Within DFT (r2SCAN), KLaZrTiO6 [I-4, no. 82] (under biaxial strain of +1.5% in the (001) plane) is found to have a strain normal to the (001) plane of -1.012 %.

Within DFT (r2SCAN), Pb3ZrTi2O9 [Pmm2, no. 25] is found to have a formation energy of -2.63 eV per atom.

TaNbAl6 [C2/m] (+2.4% uniaxial strain along [001]) was studied in DFT (r2SCAN), where its volume equals 15.9 Å³ per atom.

Within MS2, ScGa2AlO6 [R3, no. 146] (under biaxial strain of -0.75% in the (0001) plane) is found to have a hole mass (harmonic mean over directions) of 2.096 m_e.